With DFT-PBEsol, we obtain for the (101) surface of AgAl4 in I4/mmm (8.5 Å film) a surface energy of 1.09 J/m².